Simulation summary

At the r2SCAN+D3(BJ) level, NbS2 (C2/m) shows a mean S-site bond distance (CN = 3) of 2.473 angstrom. At the SCAN level, TiNi2P2 (I4/mmm) (remark: doubtful: it includes the strain energy of another functional's geometry) shows a formation energy of -0.72 eV per atom. According to DFT (PBEsol), monoclinic MgSnP2O8 (No. 12) has an ε(0) of 8.5. At the DFT-LDA level, rhombohedral ZnGePAs (No. 160) (at a pressure of 4 GPa) shows a lowest optical-branch frequency at the BZ center (negative for an imaginary mode) of 61.40 cm-1.